Calculated properties

1. Ba5PtN [C2/c]: DFT (r2SCAN) E_form -0.51 eV atom⁻¹
2. Zr3SnO4F6 [Fm-3m]: DFT (r2SCAN) E_form -3.58 eV atom⁻¹
3. Rb3LiU3S8 [R-3m]: r2SCAN+rVV10 E_form -1.70 eV atom⁻¹
4. FeNi2PtN [P4/mmm]: DFT (r2SCAN) E_form -0.17 eV atom⁻¹